r²SCAN run on Co-site Ag at the Σ11 symmetric tilt grain boundary with (113) boundary plane and [11̄0] tilt axis in fluorite CoSi₂, Co substitutional site, 0.6 Å off the boundary plane, 1 solute/0.94 nm² (remark: not checked against measurements) finished: segregation energy from a substitutional site in bulk CoSi2 (negative if bound) = -0.52 eV
RPBE run on Cl substituting for Si at the coincidence interface of Si-terminated CoSi2(111) with N-terminated WC-type TaN(0001), one solute atom per 0.86 nm², matched at 7:12 surface cells, rotated by 10.9°, TaN strained by -2.2% and -2.2% (remark: not checked against measurements; an idealized interface, with no sites tried inside the TaN; a lower structure may exist; the clean interface may be only metastable) finished: segregation energy from a substitutional site in bulk CoSi2 (negative if bound) (most stable site) = -1.14 eV